First-principles data

Within r2SCAN, Sc2Fe3Al (space group P63/mmc) is found to have a width of hyperbolic range of 0.00 eV and a mean interband ε2 from 800 to 2500 nm of 46.
Within HSE06, CaNi2O3(O2) (space group Pmmn) is found to have a calculated band gap of 1.84 eV.
Within r2SCAN, LaYAl3 (space group Cmcm) is found to have an absorption of a small sphere in water (400 to 700 nm) of 19 μm²/μm³ and an absorption of a small sphere in water (700 to 1350 nm) of 6.3 μm²/μm³.
Within r2SCAN, HfCrCo (space group Imma) is found to have a sizes of spin moments (with spin-orbit coupling, Cr) of 2.24 μB.
Within r2SCAN, Sc3P2Se (space group P63/mmc) is found to have a reflectance (450 nm) of 34 %, a reflectance (550 nm) of 31 %, a reflectance (633 nm) of 30 % and a reflectance (650 nm) of 30 %.
Within r2SCAN, NaLi2NpS4 (space group I-4m2) is found to have an electron mass (in the ab plane) of 3.3 m_e and an electron mass (along c) of 4.6 m_e.
silver copper sulfide (space group Pnma) was studied in r2SCAN, where its bulk modulus equals 48 GPa.
Ni(NO3)2·2H2O (space group P21/c) was studied in r2SCAN+U+rVV10, where its elastic constant (C44) equals 28.9 GPa, its elastic constant (C55) equals 27.8 GPa, its elastic constant (C66) equals 17.5 GPa, its elastic constant (C15) equals 4.7 GPa, its elastic constant (C25) equals -2.8 GPa and its elastic constant (C35) equals 2.6 GPa.
Within r2SCAN, HfNiPdAl (space group P63mc) is found to have a wavelength (dip in reflectance) of 610 nm and a reflectance (dip in reflectance) of 35 %.
Within r2SCAN, Cs2Cd3F8 (space group C2/m) is found to have a calculated band gap of 4.48 eV.
Rb2Nb6VCl18 (space group R-3) was studied in r2SCAN+U, where its mean Bader basin volume (Rb) equals 27.3 Å³, its mean Bader basin volume (Nb) equals 13.8 Å³, its mean Bader basin volume (V) equals 12.3 Å³ and its mean Bader basin volume (Cl) equals 26.6 Å³.
Ba4Ag2O (space group I4/mmm) was studied in r2SCAN, where its absorption of a small sphere in water (400 to 700 nm) equals 33 μm²/μm³ and its absorption of a small sphere in water (700 to 1350 nm) equals 14 μm²/μm³.
Within r2SCAN, La3AlGe (space group C2/m) is found to have a mean Bader basin volume (La) of 29.2 Å³, a mean Bader basin volume (Al) of 29.8 Å³ and a mean Bader basin volume (Ge) of 35.0 Å³.
Within r2SCAN, MgTiIr4Zn2 (space group P4/mmm) is found to have an absorption of a small sphere in water (400 to 700 nm) of 11 μm²/μm³ and an absorption of a small sphere in water (700 to 1350 nm) of 6.6 μm²/μm³.
Na3GaBr4 (space group Cmmm) was studied in r2SCAN+rVV10, where its mean Bader charge (Na) equals 0.88 e, its mean Bader charge (Ga) equals 0.65 e and its mean Bader charge (Br) equals -0.82 e.
Within r2SCAN, AcRhSbO6 (space group P-31c) is found to have a mean spins with what they induce (Rh) of 1 μB.
Y5PdZn4 (space group P4/mmm) was studied in r2SCAN, where its states at the Fermi level per eV per atom of its element (Y 4d) equals 1.14, its states at the Fermi level per eV per atom of its element (Pd 4d) equals 0.12 and its states at the Fermi level per eV per atom of its element (Zn 3d) equals 0.021.
Within r2SCAN, V6Mo5As (space group Immm) is found to have an absorption of a small sphere in water (400 to 700 nm) of 8.4 μm²/μm³ and an absorption of a small sphere in water (700 to 1350 nm) of 3.1 μm²/μm³.
Within r2SCAN+rVV10, C12H12BrP (space group C2/m) is found to have a mean Bader basin volume (C) of 11.8 Å³, a mean Bader basin volume (H) of 6.9 Å³, a mean Bader basin volume (P) of 7.5 Å³ and a mean Bader basin volume (Br) of 41.6 Å³.
Y2Rh3PdIn2 (space group P3m1) was studied in r2SCAN, where its width of hyperbolic range equals 0.00 eV and its mean interband ε2 from 800 to 2500 nm equals 41.
Within r2SCAN, CaYZn2 (space group Fm-3m) is found to have a permittivity at 633 nm (ε1) of 1.0 and a permittivity at 633 nm (ε2) of 12.
ZnC4N2H4I2 (space group P21/m) was studied in r2SCAN+rVV10, where its mean Bader basin volume (Zn) equals 13.9 Å³, its mean Bader basin volume (C) equals 9.8 Å³, its mean Bader basin volume (N) equals 13.6 Å³, its mean Bader basin volume (H) equals 6.3 Å³ and its mean Bader basin volume (I) equals 52.5 Å³.
Within r2SCAN, Ca3Cu2Zn2Si4 (space group Immm) is found to have a colour CIELAB (L*) of 73, a colour CIELAB (a*) of 0.00, a colour CIELAB (b*) of 1 and a colour CIELAB (C*) of 1.
Sr2PtZn (space group Amm2) was studied in r2SCAN, where its permittivity at 633 nm (ε1) equals -2.7 and its permittivity at 633 nm (ε2) equals 12.
Ag2MnP2S6 (space group C2/c) was studied in r2SCAN+rVV10, where its electrons per atom (filled shells, Ag 4d) equals 9.8, its band centre from the valence band top (filled shells, Ag 4d) equals -3.35 eV, its electrons per atom (filled shells, Mn 3d) equals 5.3, its band centre from the valence band top (filled shells, Mn 3d) equals -2.61 eV, its electrons per atom (filled shells, P 3p) equals 2.9 and its electrons per atom (filled shells, S 3p) equals 4.7.
Within r2SCAN shifted to the HSE06 gap, PdTiF6 (space group R-3) is found to have a refractive index at 589 nm (across c) of 1.72 and a refractive index at 589 nm (along c) of 1.74.
Rb2Te3 (space group Immm) was studied in r2SCAN+rVV10 shifted to the HSE06 gap, where its refractive index at long wavelengths equals 3.10, its electronic permittivity equals 9.62, its refractive index at 589 nm equals 5.40, its birefringence at long wavelengths equals 1.634, its birefringence at 589 nm equals 5.604 and its onset of direct absorption at 1 per μm equals 1.88 eV.
Within r2SCAN+rVV10, Cs2Pd2USe4 (space group C2/m) is found to have a net moment of 0.16 μB/atom.
Within r2SCAN shifted to the HSE06 gap, defect chalcopyrite mercury thiogallate is found to have a refractive index at long wavelengths of 2.43, an electronic permittivity of 5.93, a refractive index at 589 nm of 2.59, a birefringence at long wavelengths of 0.045, a birefringence at 589 nm of 0.055 and an onset of direct absorption at 1 per μm of 2.69 eV. As measured, it has a refractive index of 2.5264 (single crystal, at 650 nm, along c) and a size of the birefringence of 0.06 (defect chalcopyrite, approximate).
NiInGaO4 (space group Imma) was studied in r2SCAN+U, where its electrons per atom (filled shells, Ni 3d) equals 8.2, its band centre from the valence band top (filled shells, Ni 3d) equals -2.69 eV, its electrons per atom (filled shells, In 5s) equals 0.5, its band centre from the valence band top (filled shells, In 5s) equals -5.54 eV, its electrons per atom (filled shells, In 5p) equals 0.7 and its band centre from the valence band top (filled shells, In 5p) equals -4.06 eV.
NiAs-type cobalt arsenide was studied in r2SCAN, where its absorption of a small sphere in water (400 to 700 nm) equals 19 μm²/μm³ and its absorption of a small sphere in water (700 to 1350 nm) equals 5.7 μm²/μm³.
C3H14Cl5N (space group Cc) was studied in r2SCAN with spin–orbit coupling, where its valence spin splitting equals 12 meV, its valence spin splitting coefficient α equals 0.15 eV Å and its conduction spin splitting equals 0.00 meV.